- AlCNbZr (P-3m1, trigonal): SevenNet-0 (machine-learned potential) arithmetic mean of the Voigt and Reuss shear moduli 48.72 GPa, Young's modulus (Voigt–Reuss–Hill average) 129.9 GPa, energy relative to the P63mc phase -3.39 meV per atom, Voigt-Reuss-Hill Poisson ratio ν_VRH 0.333, polycrystalline longitudinal sound velocity 5.830 km/s, transverse elastic wave velocity in the polycrystal 2.914 km/s
- AgCu2Al (I4/mmm): SCAN+rVV10 calculated VBM–CBM gap 0.00 eV